{"compound": "InGaZnO4 in a low-density amorphous state at 4.75 g/cm³", "system": "O atom (bonded to 1 Ga and 3 Zn; to 1 Ga and 2 Zn without the defect; 3.78 Å from the defect) at interstitial H (charge -1; as a hydroxyl; nearest metals Zn at 2.5 Å, In at 2.9 Å, Ga at 3.3 Å, Ga at 3.4 Å and Zn at 3.6 Å)", "method": "HSE06 on r2SCAN geometries", "remark": "such values missed their lab check; a learned potential made the glass; it may ionize in a larger cell; metals trap two of the electrons, and in HSE06 such forms are almost never as stable as charge +1", "C_Q (e²qQ/h) of ¹⁷O [MHz]": -3.37}